Computed values

Bi2 Sc1 Se4 [R3̄m] was studied in DFT (LDA), where its density of states within about 0.2 eV of the Fermi level equals 0.463 states/eV per atom.
RhMgIn3 [Pm-3m] was studied in DFT-PBEsol, where its bulk modulus equals 59 GPa.
Within PET-OMat-S (machine-learned potential), As1 Co1 Fe1 [P4/nmm] is found to have a volume of 12.8 Å³ per atom.
Co4 Fe1 Zr1 [F4̄3m] ((001)-plane biaxial strain: -1.2%) was studied in DFT (LDA), where its magnetic moment equals 1.13 μB per atom.
Within MACE-MPA-0 (machine-learned potential), Au1 Ba1 Ge1 Zn2 [I4mm] (remark: without LO-TO splitting) is found to have a highest zone-center phonon of 155 cm⁻¹.
C1 S2 Sc4 Se1 [Cccm] was studied in hybrid DFT (HSE06) (remark: doubtful: it includes the strain energy of another functional's geometry), where its formation energy equals -1.65 eV per atom.
At1 N1 Ti1 [Pmmn] was studied in vdW-DF2, where its calculated band gap equals 0.00 eV.
Co5 Ir1 Ni1 [Cmmm] ((100)-plane biaxial strain: +2%) was studied in DFT (r2SCAN), where its calculated band gap equals 0.00 eV.